{"compound": "tetragonal Ni4CoFe2", "space_group": "I4/mmm", "system": "(110) face, t_film = 3.5 Å", "method": "GGA-PBEsol", "work function [eV]": 4.94}
{"compound": "trigonal PdCo2La6", "space_group": "P-31m", "system": "(11-20) face, t_film = 3.5 Å", "method": "HSE", "work function [eV]": 2.75}
{"compound": "Nb5Cu", "space_group": "P4/mmm", "system": "(110) surface, 9.3 Å film", "method": "r²SCAN", "work function [eV]": 4.47}
{"compound": "ZrTi2Sn2S10", "system": "Bi substituting for S (next to 3 Ti) in a sheet, 1 in 30", "method": "r²SCAN+rVV10", "remark": "doubtful", "work function [eV]": 5.52}
{"compound": "tetragonal RhCrTi2", "space_group": "P4/mmm", "system": "(110) face, t_film = 4.2 Å", "method": "HSE12", "work function [eV]": 4.05}
{"compound": "tetragonal ZnHf5", "space_group": "P4/mmm", "system": "(110) face, t_film = 4.4 Å", "method": "HSE", "work function [eV]": 4.13}
{"compound": "orthorhombic IrCaSr2", "space_group": "Pnma", "system": "(010) face, t_film = 9.7 Å", "method": "HSE", "remark": "doubtful: the k-mesh, or the interpolation on it, may be too coarse", "work function [eV]": 2.59}
{"compound": "V2Pt", "space_group": "I4/mmm", "system": "(110) surface, 9.3 Å film", "method": "HSE12", "work function [eV]": 4.33}
{"compound": "AgNbZr2", "system": "slab cut parallel to the (110) plane, around 7 angstroms thick, outermost silver swapped out for lithium", "method": "HSE", "work function [eV]": 4.12}
{"compound": "rhombohedral Sn4CuCo", "space_group": "R-3m", "system": "(11-20) face, t_film = 8.8 Å", "method": "GGA-PBEsol", "work function [eV]": 4.33}
{"compound": "tetragonal CuYbAs2", "space_group": "P4/nmm", "system": "(100) face, t_film = 3.9 Å", "method": "r²SCAN", "work function [eV]": 4.56}
{"compound": "tetragonal Mn5VNb4", "space_group": "P4/mmm", "system": "(101) face, t_film = 8.8 Å", "method": "GGA-PBEsol", "work function [eV]": 3.91}
{"compound": "orthorhombic Au3Lu", "space_group": "Pmmn", "system": "(100) face, t_film = 4.9 Å", "method": "r²SCAN+rVV10", "work function [eV]": 4.42}
{"compound": "AuPt2Hf", "system": "slab cut parallel to the (110) plane, around 12 angstroms thick, outermost gold swapped out for palladium", "method": "GGA-PBEsol", "work function [eV]": 4.66}
{"compound": "monoclinic Sn4Cu2Ni", "space_group": "C2/m", "system": "(001) face, t_film = 10.3 Å", "method": "TM", "work function [eV]": 4.32}
{"compound": "orthorhombic Mo2WNb", "space_group": "Immm", "system": "(100) face, t_film = 9.5 Å", "method": "r²SCAN+rVV10", "work function [eV]": 4.13}